First-principles data

ordered BaMg0.125Zn0.875AsF in I-4m2
functional: r2SCANh
volume: 21.6 Å³ per atom